* ZrNF (space group R-3m): r2SCAN+rVV10 volume 11.7 Å³/atom
* ZrFe4Si2 (space group Pnnm), (130) surface: r²SCAN surface energy 2.16 J/m2
* V2W3MoO17 (space group P-1, no. 2): r²SCAN net moment 0.00 μB/atom
* Zr2Be2Cl (space group P63/mmc, no. 194), (0001) surface plane: r²SCAN work function 3.53 eV